Computed values

| crystal | case | functional | remark | result |
|---|---|---|---|---|
| reaction Ir(hfac)(CO)2* → Ir(hfac)(CO)* + CO* on Ir(211) precovered with 1.1 hfac per nm² | 1.82 nm² cell, hfac: hexafluoroacetylacetonate | harmonic transition-state theory on r²SCAN+rVV10//rev-vdW-DF2 | the same calculation in rev-vdW-DF2 missed its lab check on clean surfaces' barriers; may be too fast, as any rise to the separated fragments isn't counted | log10 of the forward rate constant in s⁻¹ (200 °C) 12.6; log10 of the forward rate constant in s⁻¹ (300 °C) 12.6; log10 of the forward rate constant in s⁻¹ (400 °C) 12.6; log10 of the reaction probability per collision from the gas (300 °C, if the layer doesn't block it) 0.0 |
| extra Co atom in ordinary-density amorphous SiO₂ built by bond switching | charge +2 e, most stable site in each amorphous cell, cell-averaged | r2SCAN meta-GGA | the glass is a bond-switching model | Bader charge of Co 1.42 e; net spin moment 3 μB |
| a-GaZnO (Ga:Zn = 1:5) | Zn atom (bonded to 4 O; 3.53 Å from the defect) at an O vacancy holding one H (charge -1; as H on metal; the missing O was bonded to 4 Zn; nearest metals Zn at 1.9 Å, Zn at 2.0 Å, Zn at 2.1 Å, Zn at 2.2 Å and Zn at 3.4 Å) | r2SCAN meta-GGA | not checked against measurements; a learned potential made the glass; it may ionize in a larger cell; metals trap two of the electrons, and in HSE06 such forms are almost never as stable as charge +1; without the cell's charged background, about 0.2 eV higher per unit of positive charge; with the core hole its sign may differ | initial-state Zn 1s binding-energy shift (relative to its element's mean in the defect-free film) -0.25 eV; initial-state Zn 1s binding-energy shift (relative to the same atom without the defect) -0.04 eV |
| polar Pca2₁ HfO₂ containing Gd on 6.25% of cation sites together with compensating O-site vacancies on 1.56% of O sites | (001) epitaxial film, biaxial strain of -3%, alloy modelled by one Hf₃₀Gd₂O₆₃ SQS, spatially uniform switching by oxygen transit through the metal planes, via Pbcm | DFT-LDA | not checked against measurements | energy of the reversed state relative to the start, with the dopants left in place 2.4 meV per formula unit; spontaneous polarization (half the charge switched along c) 67.1 μC/cm² |